Al2 Hf1 Ir1(010) surface in Cmcm, #63, 19.1 Å film | DFT-HSE06 (remark: doubtful) | E_vac − EF 3.53 eV
C2 Se1 Sn1 Ti4(11-20) surface in P-6m2, #187, 6.4 Å film | DFT-r2SCAN | E_vac − EF 3.81 eV
Co1 Pd2 Pt2(110) surface in I4/mmm, #139, 3.8 Å film | DFT-HSE06 | E_vac − EF 5.17 eV
Mo2 S6 Ta1 in Cm, #8, freestanding sheet, 1 layer | rVV10 | E_vac − EF 5.94 eV
Nb2 Te3(100) surface in C2/m, #12, 12.4 Å film | DFT-r2SCAN (remark: doubtful: this method may have relaxed the cell to another structure than the given one) | E_vac − EF 4.66 eV
WPt3 in Pmmn, (100) surface, 9.1 Å film | MS-B86bl | E_vac − EF 5.30 eV
Ir1 Sn2, (311) slab, about 8 Å thick, with Pb for the outermost Sn | BEEF-vdW | E_vac − EF 4.43 eV
Fe6 Ni2 Pd1 Pt1(110) surface in P4mm, #99, 3.7 Å film | AM05 | E_vac − EF 4.39 eV
Ge2 La1 Rh1(001) surface in Cmcm, #63, 6.5 Å film | HISS | E_vac − EF 4.03 eV
Pd1 Pt1 Si4(11-20) surface in R-3m, #166, 8.2 Å film | DFT-HSE06 | E_vac − EF 4.66 eV
Hf1 N1 Zr2(11-20) surface in R-3m, #166, 8.0 Å film | DFT-HSE06 | E_vac − EF 3.06 eV
Y1 Zn2 Zr1(110) surface in Fm-3m, #225, 7.2 Å film | DFT-HSE06 | E_vac − EF 3.78 eV